Task: estimate the rev-vdW-DF2//r2SCAN+rVV10 result for MoO2Cl2 adsorbed on a full inhibitor layer of benzotriazole (bound by benzotriazole → C6H4N3* + ½ H2; 5.0 per nm²), less one molecule per cell, on bare TiN(100) (1.78 nm² cell) (remark: not checked against measurements; it binds more strongly between the inhibitors; its electronic state is in doubt).
Answer: adsorption energy for molecular (undissociated) adsorption, negative if favorable -0.37 eV

Task: estimate the HSE06 on r2SCAN+rVV10 geometries result for hexagonal wurtzite Al$_{0.75}$Sc$_{0.25}$N with compensating cation and N vacancies at sublattice site fractions of 4.17% and 4.17% respectively (zero external stress, single Al$_{34}$Sc$_{12}$N$_{46}$ SQS cell, concerted ferroelectric switching via layered hexagonal geometry).
Answer: theoretical band gap (at the transition state) 2.24 eV

Task: estimate the RPBE result for the Cu_3 cluster on Mo(110) with a 1/2 ML (2×1) O overlayer in threefold hollows (no chemical reaction with the support) (remark: the same calculation in r2SCAN+rVV10 missed its lab check).
Answer: energy of the heaped or upright form less the flat-lying form 0.92 eV

Task: estimate the harmonic transition-state theory on optB88-vdW//rev-vdW-DF2 result for the reaction Ir(acac)* + O* → Ir* + CH3C(O)2CHC(CH3)O* on Ir(211) (acac: acetylacetonate) (remark: the same calculation in rev-vdW-DF2 missed its lab check on barriers; the barrier may be too low, as DFT didn't follow the whole path; only an estimate, as no saddle converged).
Answer: log10 of the forward rate coefficient in s⁻¹ per surface site at 200 °C, for unit coverages of the reactants -2.8, log10 of the forward rate coefficient in s⁻¹ per surface site at 300 °C, for unit coverages of the reactants 0.0, log10 of the forward rate coefficient in s⁻¹ per surface site at 400 °C, for unit coverages of the reactants 2.0 and base-10 logarithm of the per-site reverse rate constant in s⁻¹ at 300 °C and unit coverages 10.5

Task: estimate the PBE0-D3(BJ)//ωB97X-D3(BJ) result for the gas-phase ligand exchange via proton transfer TaF$_5$ + (CH$_3$)$_3$CNH$_2$ → Ta((CH$_3$)$_3$CNH)F$_4$ + HF (remark: the same calculation in ωB97M-V missed its lab check on activation energies; the saddle lies below the separated products).
Answer: 298 K activation enthalpy for the singlet channel measured from the separated-reactant asymptote 39.9 kJ/mol

Q: What does HSE06-D3(BJ)//r2SCAN+rVV10 give for ethanethiol adsorbed on amorphous Si$_3$N$_4$ with 4.3 NH$_2$ and 4.3 NH per 100 Å² of surface (cell footprint 1.16 nm²) (remark: not checked against measurements; one patch of a glass that a learned potential made; the slab has a lower form)?
A: The adsorption energy for molecular (undissociated) adsorption, negative if favorable is -0.76 eV.

Task: estimate the PBEsol on r2SCAN geometries result for a Cu dopant on a Mo site in MoC [#187] (remark: not checked against measurements).
Answer: defect formation energy of dissolved Cu, chemical potentials fixed by bulk Cu and bulk Mo 4.16 eV

Task: estimate the r2SCAN result for an O vacancy defect paired with Zn on the Ga site in ZnGaInO$_4$ [#10] (Ga and Zn ordered in rows, charge -1, on the O site with 2 Ga at 1.88 to 2.15 Å and 2 Zn at 1.97 Å, atom: O with 1 Ga at 1.86 Å and 3 Zn at 1.95 to 2.20 Å, 2.1 Å from the defect).
Answer: O Bader charge q (ground state) -1.29 e and shift in the QTAIM atomic charge of O from its value in the defect-free crystal 0.01 e

Q: What does RPBE + defect scattering theory give for interstitial P in Ag [Fm-3m]?
A: The Δρ$_0$/c in the dilute limit is 10.4 μΩ cm per at.%.

Q: What does r2SCAN+rVV10//rev-vdW-DF2 give for Sc(Me-amd)2 adsorbed on Sc/Si-terminated ScSi(010) (axes c < a < b) (Me-amd: N,N'-dimethylacetamidinate) (remark: the same calculation in rev-vdW-DF2 missed its lab check; the program warned about an electronic state)?
A: The formation energy (reference phases: Sc(s), CH$_4$(g), NH$_3$(g), H$_2$(g)) is 4.13 eV.

Task: estimate the CCSD(T)//ωB97X-D3(BJ) result for gaseous CF3C≡CF (name: tetrafluoropropyne).
Answer: first vertical ionization energy 12.17 eV, AIE 11.71 eV and adiabatic electron affinity 0.80 eV

Task: estimate the ωB97M-V//ωB97X-D3(BJ) result for gaseous TiCl2(OEt) (name: dichloro(ethoxo)titanium) (remark: not checked against measurements).
Answer: first vertical ionization energy 8.55 eV, AIE 8.22 eV, adiabatic electron affinity 1.38 eV and vertical detachment energy of the anion 1.82 eV

Task: estimate the r2SCAN result for a free-standing 1.23 nm thick (111) film of CoSi2 [Fm-3m] (12 atomic layers, both faces Si-terminated and cut 0.77 Å above the next Co layer, with 8.2 O atoms/nm² adsorbed in an ordered layer on the top face) (remark: this method missed its lab check on elements' work functions).
Answer: average work function of the top and bottom surfaces 6.16 eV

Task: estimate the HSE06 result for Nb on Si's site in diamond cubic Si [Fd-3m] (charge +1, Nb relaxed off the site) (remark: from a small supercell, whose images affect the defect strongly).
Answer: niobium–silicon separation (3 closest Si atoms neighbouring Nb or its initial position) 2.45 Å, Nb–Si stretching force constant for the 3 nearest Si atoms among the neighbors of Nb and of its initial site 10.4 eV/Å², distance r(Nb–Si) to the 4th nearest Si (counting atoms neighbouring Nb or its site before relaxation) 2.80 Å, k$_{stretch}$(Nb–Si) for the 4th closest Si to Nb among those adjacent to it or to its initial site 2.9 eV/Å², interatomic distance between Nb and the 5th through 7th closest of the silicon atoms adjacent to it or to its unrelaxed position 3.12 Å and k$_{stretch}$(Nb–Si) for the 5th–7th closest Si to Nb among those adjacent to it or to its initial site 0.6 eV/Å²

Q: What does ωB97M-V without VV10//ωB97X-D3(BJ) give for gaseous Hf(NMe2)2(OEt) (name: bis(dimethylamido)(ethoxo)hafnium) (remark: not checked against measurements)?
A: The orientationally averaged static electronic polarizability is 23.3 Å3.

Q: What does rev-vdW-DF2 give for one Li atom on a free-standing trigonal-prismatic (1H) NbS$_2$ monolayer missing one S atom from its upper face (remark: the same calculation in r2SCAN+rVV10 missed its lab check)?
A: The E$_{ads}$ at the most favorable site, referenced to the isolated atom, positive for binding is 3.49 eV, the E$_{TS}$ − E$_{free}$ atom for penetration through the sheet is -0.20 eV, the formation energy at the most stable site, referenced to bulk Li is -1.93 eV, the transition-state energy for passing through the sheet, relative to bulk Li is 1.36 eV, the ΔE$_{min}$ (ref. adatom on pristine sheet) is 0.27 eV and the energy at the top of the pass-through path measured from the adatom state on the pristine monolayer is 3.56 eV.

Task: estimate the a collision-limit estimate on ωB97M(2)//PBE0-D3(BJ) result for the gas-phase reaction GeH2(NMe3) → GeH2 + NMe3 (remark: not checked against measurements).
Answer: upper-bound log10 k(p→∞) at 200 °C, with k in s⁻¹ 4.1, upper-bound log10 k(p→∞) at 300 °C, with k in s⁻¹ 6.4 and upper-bound log10 k(p→∞) at 400 °C, with k in s⁻¹ 8.0

Q: What does HSE06 give for wurtzite-structure AlN containing 25 at.% zinc and 25 at.% titanium relative to total cations (zero stress, single Al$_{24}$Zn$_{12}$Ti$_{12}$N$_{48}$ SQS, monodomain state) (remark: not checked against measurements)?
A: The stiffness tensor element c$_{11}$ is 313 GPa, the stiffness tensor element c$_{12}$ is 139 GPa, the stiffness tensor element c$_{13}$ is 124 GPa, the stiffness tensor element c$_{33}$ is 267 GPa and the stiffness tensor element c$_{44}$ is 89 GPa.

Q: What does r2SCAN ΔSCF on HSE06 geometries give for a Si atom (bonded to 1 O at 1.66 Å and 3 C at 1.86 to 1.89 Å; 1.2 Å into the 4H-SiC from the interface) in a stack of SiO2 on 4H-SiC(1-100) (remark: atoms' shifts narrowly missed their lab check; one small model of the interface; the frozen core made Si's shifts 12% too large in test molecules)?
A: The Si 2p XPS peak shift toward higher binding energy from the average position inside the 4H-SiC is 0.66 eV.

Q: What does RPBE//rev-vdW-DF2 give for the elementary step C$_2$H$_2$_ad → 2 CH_ad on Si-terminated NiSi$_2$(111) (remark: not checked against measurements)?
A: The reaction energy with each species adsorbed separately is 1.06 eV.

Task: estimate the rev-vdW-DF2 result for the reaction CNH2* → NH2* + C* on N-terminated ε-TaN(10-11).
Answer: C-N separation at the saddle point for the dissociating bond 2.20 Å, magnitude of the TS imaginary frequency with the slab atoms held fixed 418 cm⁻¹, net QTAIM charge on the adsorbate in the transition state -1.42 e and zero-point energy contribution to the forward activation barrier -0.09 eV

Task: estimate the ωB97M-V/C-PCM//B3LYP-D4 result for Si–N bond cleavage in Si(OH)$_3$-NH$_2$ (silicon nitride cluster model) via acid hydrolysis with aqueous H$_3$O⁺ (no further explicit waters, etchant at 1 mol/L, associative path) (remark: this method missed its lab check; with so few waters the separated reactants lie too high, so the etchant seems too reactive).
Answer: Gibbs free energy of the reactant complex relative to the separated reactants at 25 °C -91.4 kJ/mol, G(TS1) − G(separated reactants) for Si–O formation at 25 °C -89.1 kJ/mol, Gibbs free energy of the intermediate (adduct) relative to the separated reactants at 25 °C -84.6 kJ/mol, ΔG(separated reactants → TS2) for Si–N bond cleavage with transfer of hydrogen at 25 °C -17.3 kJ/mol and Gibbs energy ΔG of the post-reactive complex relative to the reactants at infinite separation (25 °C) -163.8 kJ/mol

Q: What does HSE06 give for an O vacancy defect paired with a Si dopant on an Al site in alpha-Al$_2$O$_3$ (most favourable atomic arrangement for each defect charge) (remark: not checked against measurements)?
A: The defect level E(+1/-1) − E$_v$, hydrostatic strain with ΔV/V₀ = -1.5% is 6.438 eV, the defect level E(+1/-1) − E$_v$, hydrostatic strain with ΔV/V₀ = +1.5% is 6.190 eV, the ε(+1/-1) − E$_{VBM}$ at -2% biaxial (001) strain is 6.465 eV, the ε(+1/-1) − E$_{VBM}$ at +2% biaxial (001) strain is 5.896 eV, the Fermi level above E$_V$ at which the stable charge state changes between +1 and -1, for the lowest-energy defect orientation at -1% strain under uniaxial stress along [100] is 6.290 eV and the Fermi level above E$_V$ at which the stable charge state changes between +1 and -1, for the lowest-energy defect orientation at +1% strain under uniaxial stress along [100] is 6.187 eV.

Task: estimate the rev-vdW-DF2 on r2SCAN+rVV10 geometries result for a single V atom on free-standing graphene with a V4 pore formed by removing a C atom together with its three nearest neighbours, 6 rim atoms each capped by one H (remark: not checked against measurements; may not be converged; leaving the opening costs more).
Answer: E$_b$ for penetration through the sheet, from the landing site 0.46 eV